First-principles data

1. ThAgGeSb (P4/nmm, #129): DFT (r2SCAN) density 9.11 g/cm³, energy above competing phases 39 meV/atom, cohesive energy 4.37 eV/atom, states at Fermi level 0.11 per eV per atom